{"compound": "GdNi", "space_group": "Cmcm", "method": "PBE", "density of states within about 0.2 eV of the Fermi level [states/eV per atom]": 0.797, "mean Fermi velocity [10⁵ m/s]": 3.698, "spin polarisation near the Fermi level [%]": -1.48, "largest spin moment on one atom [μB]": 6.852}
{"compound": "MnFePd2", "space_group": "I-4m2", "system": "same cell size and shape as MnFeNi2", "method": "PBE", "density of states within about 0.2 eV of the Fermi level [states/eV per atom]": 1.008, "mean Fermi velocity [10⁵ m/s]": 2.690, "spin polarisation near the Fermi level [%]": -26.66, "largest spin moment on one atom [μB]": 3.191}
{"compound": "ordered Mo0.5W0.5S2", "space_group": "P-6m2", "system": "+1% (0001) biaxial strain", "method": "LDA", "lowest optical phonon at the zone centre (negative if imaginary) [cm⁻¹]": 31.72}
{"compound": "ordered GaP0.5Sb0.5", "space_group": "R3m", "system": "-2.4% (11-20) biaxial strain", "method": "PET-MAD-S 1.6 (machine-learned potential)", "volume [Å³ per atom]": 24}
{"compound": "InAlO3", "space_group": "P63/mmc", "system": "under an applied pressure of 3 GPa", "method": "PBEsol", "lattice constant a [Å]": 3.240, "lattice constant c [Å]": 11.85, "density [g/cm³]": 5.853, "mean distance to the nearest neighbour [Å]": 1.930}
{"compound": "B19′ NiTi", "system": "-3% (010) biaxial strain", "method": "MEAM (force field)", "remark": "doubtful: it relaxed to a cell whose proportions differ from the given one's by over 8%; without LO-TO splitting", "highest zone-center phonon [cm⁻¹]": 304}
{"compound": "AgCuAs2S2", "space_group": "Pmn21", "system": "-2% (010) biaxial strain", "method": "SevenNet-0 (machine-learned potential)", "volume [Å³ per atom]": 21}
{"compound": "Hf3Ge3N8", "space_group": "R3", "method": "vdW-DF-C09", "calculated band gap [eV]": 1.1}